DFT results

According to PBE0-D3(BJ)/SMD//B3LYP-D4, the aqueous oxidation of the Si-Sb bond of SiH2(OH)-SbH2 (a cluster model of antimony-doped silicon) by H2O2 with NH3 (3 further explicit waters, etchant at 1 mol/L, its parts already together, multistep oxidation) (remark: this method missed its lab check) has a G(reactant complex) − G(separated reactants) at 25 °C of 14.8 kJ mol⁻¹, a Gibbs free energy change at 25 °C from the separated reactants to transition state 1 (Si-O bond-forming step) of 52.3 kJ mol⁻¹, a Gibbs free energy at 25 °C of adduct intermediate Int1 referenced to the infinitely separated reactants of 29.9 kJ mol⁻¹, a ΔG(IM2) relative to isolated reactants (bond cleaved, new group on central atom, T = 25 °C) of 19.0 kJ mol⁻¹, a Gibbs energy of the third transition state relative to the separated reactants (Sb-O forms, O-O breaks and H transfer, 25 °C) of 36.5 kJ/mol and a G(product complex) − G(separated reactants) at 25 °C of -396.4 kJ mol⁻¹.
According to r2SCAN+rVV10, a C atom (in C10H14IrO4; bonded to O and 2 C; C-O 1.25 Å, C-C 1.42 to 1.52 Å; one of 2 alike) of the adsorbed product of the step O-H* + Ir(acac)3 → O-Ir(acac)2* + Hacac on hydroxylated α-Al2O3(0001) (15.3 bridging OH/nm²) (coverage 0.73 per nm²) (remark: the product may have lower forms) has a perpendicular height above the outermost heavy atom of the adsorbate-free substrate of 3.5 angstrom.